{"compound": "PbBaN₂C₂S₂Cl₂", "space_group": "#6", "method": "LAK", "remark": "doubtful: it includes the strain energy of another functional's geometry", "mixing enthalpy with respect to P21/m BaNCSCl and P21/m PbNCSCl [meV/atom]": 8.142}